compound, symmetry, functional, volume per atom [A^3/atom]
AgAuZr2, P4mm, DFT (PBEsol), 19